Calculated properties

crystal, space group, method, result
ScAu2Zn2Ga, P-3m1, r²SCAN, d_NN(Au–Zn) 2.59 Å; d_NN(Sc–Ga) 2.91 Å
CsAgCmSe3, Cmcm, r2SCAN+rVV10, d_NN(Ag–Se) 2.58 Å; shortest Cm–Se bond length 2.89 Å; d_NN(Cs–Se) 3.60 Å
FrClF4, Immm, r²SCAN, d_NN(Cl–F) 1.81 Å; d_NN(Fr–F) 3.07 Å
Sr3Mg2In4, C2/m, r²SCAN, d_NN(Mg–In) 2.90 Å; d_NN(Sr–In) 3.46 Å